1. Zn₅HgS₄Te₂ in R3, rhombohedral, +4.5% [112̄0]/[0001] shear strain: HSE06 (remark: without LO-TO splitting) ω_max(Γ) 310 cm^-1
2. ZnTa₄C₂S in P6̄m2, hexagonal: SevenNet-0 (machine-learned potential) V/N 14.3 Å^3/atom
3. Cu₂LuLaO₂Se₂ in P4mm, tetragonal, biaxially strained by +1% in the (100) plane: MACE-MPA-0 (machine-learned potential) V/N 17.8 Å^3/atom
4. MgZnO2 in I41/amd, -1.5% biaxial strain in the (001) plane: rigid-ion Morse (force field) V/N 9.1 Å^3/atom